Calculated properties

At the r2SCAN+rVV10 shifted to the HSE06 gap level, C10H12O3 [P-1] shows an E_onset (direct absorption, α = 1/μm) of 4.73 eV, a calculated offset of the absorption onset above the band gap of 0.12 eV, an E_onset (direct absorption, α = 10/μm) of 5.13 eV, a direct absorption coefficient at 589 nm of 0.00 per μm and a photovoltaic efficiency limit of a 0.5 μm film from direct optical transitions of 0.0 %.
According to r2SCAN meta-GGA, LaPd7As2 [I4/mmm] has a shear modulus G of 34.0 GPa, a Young's modulus of 93.9 GPa, a lateral contraction ratio ν of 0.38, a crystallographic density Dx of 9.76 g/cm³, a bulk modulus of 133 GPa and a universal anisotropy factor AU of 0.18.
At the r2SCAN+rVV10 level, FeSbO2At [P2_1/m, #11] shows an average electron effective mass of 4.40 mₑ.
At the r2SCAN+rVV10 level, La3AlC3 [Pmma, #51] shows an E_form of -0.37 eV/atom.
According to r2SCAN meta-GGA, BaCoAl6 [P4/mmm, #123] has an ε″ (interband, 0.5 eV) of 67, an ε″ (interband, 0.75 eV) of 47, an ε″ (interband, 1 eV) of 29, an ε″ (interband, 1.25 eV) of 15, an ε″ (interband, 1.5 eV) of 11 and an ε″ (interband, 2 eV) of 21.
According to r2SCAN meta-GGA, Y4Si7 [Pmm2, #25] has a mean Y Bader volume of 16.1 Å³ and a mean Si Bader volume of 22.4 Å³.
According to r2SCAN+rVV10, Na2LaYTe4 [P2/m, #10] has an E_form of -1.60 eV/atom.
According to r2SCAN+rVV10, C22H36N4O12 [P-1] has a nitrogen 2p occupation number per atom of 3.5 and a N 2p-band center vs. VBM (occupied states) of -6.71 eV.
At the r2SCAN+rVV10 level, Ba2Pd2Bi [C2/c, #15] shows an ε″ (interband, 0.5 eV) of 35, an ε″ (interband, 0.75 eV) of 15, an ε″ (interband, 1 eV) of 14, an ε″ (interband, 1.25 eV) of 19, an ε″ (interband, 1.5 eV) of 16 and an ε″ (interband, 2 eV) of 13.
According to r2SCAN meta-GGA, BiSnSbO6 [P312] has an E_form of -1.60 eV/atom.
According to r2SCAN meta-GGA, ScMg8Pd6 [R-3, #148] has a volume per atom of 18.9 Å³/atom.
According to r2SCAN meta-GGA, SrAg6Al4 [P-6m2] has an ε″ (interband, 3 eV) of 7.3 and an ε″ (interband, 5 eV) of 4.8.
According to r2SCAN meta-GGA, La2Ir4InAs3 [P-4m2] has a lanthanum electric field gradient (Vzz) of 6.77 ×10²¹ V/m², a La quadrupolar asymmetry parameter ηQ of 0.75, an abs(CQ) for La of 33.7 MHz, a position of the highest-frequency peak in the lanthanum NQR spectrum of 6.80 MHz, an indium electric field gradient (Vzz) of -15.6 ×10²¹ V/m² and an In quadrupolar asymmetry parameter ηQ of 0.00.
According to r2SCAN+rVV10, Ta5S8 [C2/m, #12] has a tantalum 5d occupation number per atom of 4.0, a sulfur 3p occupation number per atom of 4.4 and a centre of gravity of the occupied S 3p states with respect to the Fermi energy of -4.32 eV.
According to r2SCAN meta-GGA, CuGaSeS [I212121] has an abs(CQ) for S of 13.0 MHz and a position of the highest-frequency peak in the sulfur NQR spectrum of 7.04 MHz.
According to HSE06 hybrid DFT, Ba3In2Sb4 [Pnnm, #58] has a calculated minimum direct band gap of 0.47 eV, a calculated band gap with SOC of 0.27 eV and a calculated minimum vertical band gap in the presence of SOC of 0.27 eV.